DFT results

binary-encounter-Bethe (BEB) theory on Hartree-Fock orbitals with an ωB97M-V threshold run on gaseous Si(nPr)Cl, name: chloro(propyl)silicon (remark: not checked against measurements) finished: electron collisional ionisation rate coefficient in a Maxwellian plasma with kT_e = 2 eV = 5e-16 m³/s, electron collisional ionisation rate coefficient in a Maxwellian plasma with kT_e = 3 eV = 3.5e-15 m³/s, electron collisional ionisation rate coefficient in a Maxwellian plasma with kT_e = 5 eV = 2.1e-14 m³/s, electron collisional ionisation rate coefficient in a Maxwellian plasma with kT_e = 10 eV = 1.1e-13 m³/s
binary-encounter-Bethe (BEB) theory on Hartree-Fock orbitals with an ωB97M-V threshold run on gaseous HfEtCl2, name: dichloro(ethyl)hafnium (remark: not checked against measurements; Hartree-Fock's electronic state may differ from DFT's) finished: electron collisional ionisation rate coefficient in a Maxwellian plasma with kT_e = 2 eV = 5.6e-16 m³/s, electron collisional ionisation rate coefficient in a Maxwellian plasma with kT_e = 3 eV = 3.8e-15 m³/s, electron collisional ionisation rate coefficient in a Maxwellian plasma with kT_e = 5 eV = 2.3e-14 m³/s, electron collisional ionisation rate coefficient in a Maxwellian plasma with kT_e = 10 eV = 1.2e-13 m³/s
binary-encounter-Bethe (BEB) theory on Hartree-Fock orbitals with an ωB97M-V threshold run on gaseous WCp(CO)2, name: dicarbonyl(cyclopentadienyl)tungsten (remark: not checked against measurements; Hartree-Fock's electronic state may differ from DFT's; a ground state's spin is unsure) finished: electron collisional ionisation rate coefficient in a Maxwellian plasma with kT_e = 2 eV = 1.1e-15 m³/s, electron collisional ionisation rate coefficient in a Maxwellian plasma with kT_e = 3 eV = 6.1e-15 m³/s, electron collisional ionisation rate coefficient in a Maxwellian plasma with kT_e = 5 eV = 3.2e-14 m³/s, electron collisional ionisation rate coefficient in a Maxwellian plasma with kT_e = 10 eV = 1.5e-13 m³/s
binary-encounter-Bethe (BEB) theory on Hartree-Fock orbitals with an ωB97M-V threshold run on gaseous Pt(C2H4)(CO)3, name: tricarbonyl(ethylene)platinum (remark: not checked against measurements; Hartree-Fock's electronic state may differ from DFT's) finished: electron collisional ionisation rate coefficient in a Maxwellian plasma with kT_e = 2 eV = 5.2e-16 m³/s, electron collisional ionisation rate coefficient in a Maxwellian plasma with kT_e = 3 eV = 3.6e-15 m³/s, electron collisional ionisation rate coefficient in a Maxwellian plasma with kT_e = 5 eV = 2.1e-14 m³/s, electron collisional ionisation rate coefficient in a Maxwellian plasma with kT_e = 10 eV = 1.1e-13 m³/s
binary-encounter-Bethe (BEB) theory on Hartree-Fock orbitals with an ωB97M-V threshold run on gaseous Bi(OH), name: hydroxobismuth (remark: not checked against measurements) finished: electron collisional ionisation rate coefficient in a Maxwellian plasma with kT_e = 2 eV = 6.5e-16 m³/s, electron collisional ionisation rate coefficient in a Maxwellian plasma with kT_e = 3 eV = 3.5e-15 m³/s, electron collisional ionisation rate coefficient in a Maxwellian plasma with kT_e = 5 eV = 1.6e-14 m³/s, electron collisional ionisation rate coefficient in a Maxwellian plasma with kT_e = 10 eV = 6.1e-14 m³/s
binary-encounter-Bethe (BEB) theory on Hartree-Fock orbitals with an ωB97M-V threshold run on gaseous InH2, name: indium dihydride (remark: not checked against measurements) finished: electron collisional ionisation rate coefficient in a Maxwellian plasma with kT_e = 2 eV = 5.3e-16 m³/s, electron collisional ionisation rate coefficient in a Maxwellian plasma with kT_e = 3 eV = 2.8e-15 m³/s, electron collisional ionisation rate coefficient in a Maxwellian plasma with kT_e = 5 eV = 1.3e-14 m³/s, electron collisional ionisation rate coefficient in a Maxwellian plasma with kT_e = 10 eV = 5e-14 m³/s
binary-encounter-Bethe (BEB) theory on Hartree-Fock orbitals with an ωB97M-V threshold run on gaseous ScCl2(OMe), name: dichloro(methoxo)scandium (remark: not checked against measurements; Hartree-Fock's electronic state may differ from DFT's) finished: electron collisional ionisation rate coefficient in a Maxwellian plasma with kT_e = 2 eV = 2.2e-16 m³/s, electron collisional ionisation rate coefficient in a Maxwellian plasma with kT_e = 3 eV = 2.2e-15 m³/s, electron collisional ionisation rate coefficient in a Maxwellian plasma with kT_e = 5 eV = 1.6e-14 m³/s, electron collisional ionisation rate coefficient in a Maxwellian plasma with kT_e = 10 eV = 9.1e-14 m³/s
binary-encounter-Bethe (BEB) theory on Hartree-Fock orbitals with an ωB97M-V threshold run on gaseous Hf(CF3)(OMe)3, name: trimethoxo(trifluoromethyl)hafnium (remark: not checked against measurements; Hartree-Fock's electronic state may differ from DFT's) finished: electron collisional ionisation rate coefficient in a Maxwellian plasma with kT_e = 2 eV = 1.8e-16 m³/s, electron collisional ionisation rate coefficient in a Maxwellian plasma with kT_e = 3 eV = 1.9e-15 m³/s, electron collisional ionisation rate coefficient in a Maxwellian plasma with kT_e = 5 eV = 1.6e-14 m³/s, electron collisional ionisation rate coefficient in a Maxwellian plasma with kT_e = 10 eV = 1e-13 m³/s
binary-encounter-Bethe (BEB) theory on Hartree-Fock orbitals with an ωB97M-V threshold run on gaseous BCl2(NH3), name: amminedichloroboron (remark: not checked against measurements) finished: electron collisional ionisation rate coefficient in a Maxwellian plasma with kT_e = 2 eV = 8e-16 m³/s, electron collisional ionisation rate coefficient in a Maxwellian plasma with kT_e = 3 eV = 4.2e-15 m³/s, electron collisional ionisation rate coefficient in a Maxwellian plasma with kT_e = 5 eV = 2.1e-14 m³/s, electron collisional ionisation rate coefficient in a Maxwellian plasma with kT_e = 10 eV = 9.1e-14 m³/s
binary-encounter-Bethe (BEB) theory on Hartree-Fock orbitals with an ωB97M-V threshold run on gaseous Si(SiH3), name: (silyl)silicon (remark: not checked against measurements) finished: electron collisional ionisation rate coefficient in a Maxwellian plasma with kT_e = 2 eV = 8.2e-16 m³/s, electron collisional ionisation rate coefficient in a Maxwellian plasma with kT_e = 3 eV = 4.5e-15 m³/s, electron collisional ionisation rate coefficient in a Maxwellian plasma with kT_e = 5 eV = 2.1e-14 m³/s, electron collisional ionisation rate coefficient in a Maxwellian plasma with kT_e = 10 eV = 8.5e-14 m³/s
binary-encounter-Bethe (BEB) theory on Hartree-Fock orbitals with an ωB97M-V threshold run on gaseous GeH2(OMe)2, name: dimethoxygermane (remark: not checked against measurements) finished: electron collisional ionisation rate coefficient in a Maxwellian plasma with kT_e = 2 eV = 2.1e-16 m³/s, electron collisional ionisation rate coefficient in a Maxwellian plasma with kT_e = 3 eV = 1.9e-15 m³/s, electron collisional ionisation rate coefficient in a Maxwellian plasma with kT_e = 5 eV = 1.3e-14 m³/s, electron collisional ionisation rate coefficient in a Maxwellian plasma with kT_e = 10 eV = 7.7e-14 m³/s
binary-encounter-Bethe (BEB) theory on Hartree-Fock orbitals with an ωB97M-V threshold run on gaseous Al(CH2Ph)Cl2, name: (benzyl)dichloroaluminium (remark: not checked against measurements) finished: electron collisional ionisation rate coefficient in a Maxwellian plasma with kT_e = 2 eV = 6.5e-16 m³/s, electron collisional ionisation rate coefficient in a Maxwellian plasma with kT_e = 3 eV = 4.9e-15 m³/s, electron collisional ionisation rate coefficient in a Maxwellian plasma with kT_e = 5 eV = 3.1e-14 m³/s, electron collisional ionisation rate coefficient in a Maxwellian plasma with kT_e = 10 eV = 1.6e-13 m³/s
binary-encounter-Bethe (BEB) theory on Hartree-Fock orbitals with an ωB97M-V threshold run on gaseous SiF2(NMe2), name: (dimethylamido)difluorosilicon (remark: not checked against measurements) finished: electron collisional ionisation rate coefficient in a Maxwellian plasma with kT_e = 2 eV = 2.7e-16 m³/s, electron collisional ionisation rate coefficient in a Maxwellian plasma with kT_e = 3 eV = 1.8e-15 m³/s, electron collisional ionisation rate coefficient in a Maxwellian plasma with kT_e = 5 eV = 1.2e-14 m³/s, electron collisional ionisation rate coefficient in a Maxwellian plasma with kT_e = 10 eV = 6.6e-14 m³/s
binary-encounter-Bethe (BEB) theory on Hartree-Fock orbitals with an ωB97M-V threshold run on gaseous Mg(thd), name: (2,2,6,6-tetramethyl-3,5-heptanedionato)magnesium (remark: not checked against measurements) finished: electron collisional ionisation rate coefficient in a Maxwellian plasma with kT_e = 2 eV = 2.3e-15 m³/s, electron collisional ionisation rate coefficient in a Maxwellian plasma with kT_e = 3 eV = 1e-14 m³/s, electron collisional ionisation rate coefficient in a Maxwellian plasma with kT_e = 5 eV = 4.8e-14 m³/s, electron collisional ionisation rate coefficient in a Maxwellian plasma with kT_e = 10 eV = 2.2e-13 m³/s
binary-encounter-Bethe (BEB) theory on Hartree-Fock orbitals with an ωB97M-V threshold run on gaseous BMe3(OH2), name: aquatrimethylboron (remark: not checked against measurements) finished: electron collisional ionisation rate coefficient in a Maxwellian plasma with kT_e = 2 eV = 2.8e-16 m³/s, electron collisional ionisation rate coefficient in a Maxwellian plasma with kT_e = 3 eV = 2.4e-15 m³/s, electron collisional ionisation rate coefficient in a Maxwellian plasma with kT_e = 5 eV = 1.7e-14 m³/s, electron collisional ionisation rate coefficient in a Maxwellian plasma with kT_e = 10 eV = 9.1e-14 m³/s
binary-encounter-Bethe (BEB) theory on Hartree-Fock orbitals with an ωB97M-V threshold run on gaseous Ir(hfac)(cod), name: (1,5-cyclooctadiene)(hexafluoroacetylacetonato)iridium (remark: not checked against measurements; Hartree-Fock's electronic state may differ from DFT's) finished: electron collisional ionisation rate coefficient in a Maxwellian plasma with kT_e = 2 eV = 9.5e-16 m³/s, electron collisional ionisation rate coefficient in a Maxwellian plasma with kT_e = 3 eV = 6.7e-15 m³/s, electron collisional ionisation rate coefficient in a Maxwellian plasma with kT_e = 5 eV = 4.2e-14 m³/s, electron collisional ionisation rate coefficient in a Maxwellian plasma with kT_e = 10 eV = 2.3e-13 m³/s